Compound; Symmetry; Theory; Result
orthorhombic La2Pd3Al2; Cmcm, #63; r²SCAN; "imaginary dielectric function ε2 (interband only) at 0.5 eV 70; imaginary dielectric function ε2 (interband only) at 0.75 eV 39; imaginary dielectric function ε2 (interband only) at 1 eV 31; imaginary dielectric function ε2 (interband only) at 1.25 eV 26; imaginary dielectric function ε2 (interband only) at 1.5 eV 21; imaginary dielectric function ε2 (interband only) at 2 eV 15"
tetragonal Ti5Si2As; I4/mcm, #140; r²SCAN; "imaginary dielectric function ε2 (interband only) at 3 eV 13; imaginary dielectric function ε2 (interband only) at 5 eV 9.2"
cubic CuZnGa; F-43m, #216; r²SCAN; "imaginary dielectric function ε2 (interband only) at 3 eV 13; imaginary dielectric function ε2 (interband only) at 5 eV 3.5"
orthorhombic La2Pd9In; Cmmm, #65; r²SCAN; "imaginary dielectric function ε2 (interband only) at 3 eV 12; imaginary dielectric function ε2 (interband only) at 5 eV 6.5"